| Formula | Space group | System | Method | Result |
|---|---|---|---|---|
| ZnCo2Se4 | Fd-3m | temperature: 600, bands: hse06, carriers: electrons, doping: 19 | AMSET without the carriers' screening of phonons (r²SCAN's bands fitted to HSE06's, with spin-orbit coupling) | rate at which polar phonons scatter electrons in the pure crystal at 600 K 11.6 per ps; Seebeck coefficient with 10¹⁹ electrons per cm³ at 600 K by AMSET -536 μV/K |
| La3NiSe4 | I-42d | - | DFT (r2SCAN) | net moment 0.0 μB/atom |
| Ba4PdAs2 | I-42d | temperature: 600, bands: hse06, carriers: electrons, doping: 19 | r²SCAN's bands fitted to HSE06's (with spin-orbit coupling) | band gap of the bands used, in HSE06 with spin-orbit coupling 0.93 eV |
| ScOs2Ga | Fm-3m | (331) face | DFT (r2SCAN) | surface energy 1.5 J/m2 |